Q: What does diffusion Monte Carlo on cohesion (with LDA's fixed nodes, against r²SCAN+rVV10) give for SiTe [Cmc2_1]?
A: The DMC correction to the cohesive energy is -0.10 eV per atom.

Q: What does diffusion Monte Carlo on cohesion (with LDA's fixed nodes, against r²SCAN+rVV10) give for NaSCN [Pnma]?
A: The DMC correction to the cohesive energy is -0.05 eV per atom.